Task: estimate the r2SCAN+SOC result for CrFeF<sub>6</sub> in R-3, No. 148 (remark: not the ground state; doubtful: it includes the strain energy of another functional's geometry).
Answer: energy of mixing from CrF3 and FeF3 in the R-3c structure -8.602 meV/atom